| Crystal | Space group | Method | B$_{0}$ [GPa] |
|---|---|---|---|
| BaAuSn | P$\bar{6}$m2 | PBEsol | 42 |
| Zr3CrO | Cmcm | PBEsol | 160 |
| CdSn$_{4}$Te$_{5}$ | I4/m | PBEsol | 48 |
| TiAuCuIn | F$\bar{4}$3m | PBEsol | 141 |